DFT results

Formula  System  Functional  Remark  Macroscopic migration barrier, highest saddle on the easiest long-range path minus deepest-site energy, q = +1 [eV]
interstitial hydrogen in low-density amorphous InGaZnO4 (5.53 g/cm³)  168-atom sample no. 4  DD-PBE0  a learned potential made the glass; the activation energy is too high, to judge by measurements; corrected for the glass's own relaxation  1.35